With MACE-MPA-0 (machine-learned potential), we obtain for tetragonal LiGaO₂ [P4/mmm, No. 123] a relative energy E_rel (reference: Pna21 structure) of 225.1 meV/atom.

Calculations on monoclinic As₂Se₃ [P2₁/c, No. 14] with HSE06@PBE yield a calculated direct gap E_g,dir of 1.836 eV. When As2Se3 (phase not stated) is measured, the smallest direct gap is 2.2 eV (single crystal, optical absorption and photoconduction).

With HSE06@PBE, we obtain for monoclinic SrAl₆ZrO₁₂ [C2, No. 5] a calculated electronic band gap of 5.3 eV.

Calculations on ferruccite (NaBF₄) [Cmcm, No. 63] (biaxial ε_∥ = +1%, (001) plane) with HSE06@PBE yield a calculated electronic band gap of 10.0 eV.

Calculations on monoclinic ordered Ge₀.₂₅Si₀.₇₅ [C2/m, No. 12] (pressure: 4 GPa) with GW (G₀W₀@PBE) yield a calculated electronic band gap of 0.9 eV.

Calculations on trigonal NbWSSe₃ [P3m1, No. 156] (-3% biaxial strain in (0001), no Poisson relaxation) with PBE yield a near-Fermi-level density of states (DOS, window half-width ≈ 0.2 eV) of 0.535 states/eV per atom.

With PBEsol, we obtain for alpha-CaGe₂ (biaxial ε_∥ = +1%, (0001) plane) a near-Fermi-level density of states (DOS, window half-width ≈ 0.2 eV) of 0.127 states/eV per atom, an energy relative to the unstrained structure of 1.507 meV/atom and a mean in-plane stress (negative in compression) of 1.149 GPa.

Calculations on SnGeSiN4 [Pm] (+2% biaxial strain in the (001) plane) with PBE yield a mean in-plane stress (negative in compression) of 5.228 GPa.

With PBEsol, we obtain for monoclinic FeMnO₂ [C2/m, No. 12] a net magnetization of 0.0 Bohr magnetons per atom.

Calculations on Pb2HfTiO6 [R3m] with PBEsol yield a mass density of 9.253 g/cm^3, a mean nearest-neighbour distance of 2.061 Å and a cell length a of 5.696 Å.

Calculations on NiAs-type BiNi [P6₃/mmc, No. 194] with PBEsol yield a volume per atom of 19 Å³ per atom.

Calculations on rhombohedral YGaN₂ [R3̄m, No. 166] (keeping the ScGaN₂ lattice) with WC yield a calculated electronic band gap of 1.2 eV.

With r2SCAN, we obtain for orthorhombic ordered MgS₀.₈Se₀.₂ [Imm2, No. 44] a volume per atom of 23 Å³ per atom.

Calculations on hexagonal NbW₂MoSe₈ [P6̄m2, No. 187] with r2SCAN (remark: doubtful: it includes the strain energy of another functional's geometry) yield a formation energy per atom of -0.7 eV per atom.

With MACE-MPA-0 (machine-learned potential), we obtain for orthorhombic CrTaO₄ [Cmmm, No. 65] a min. optical phonon freq. at Γ (imag. as negative) of 73.68 cm⁻¹.

With PET-OMat-S (machine-learned potential), we obtain for trigonal GeMg₂Se₃ [P3̄m1, No. 164] a formation energy per atom of -0.9 eV per atom.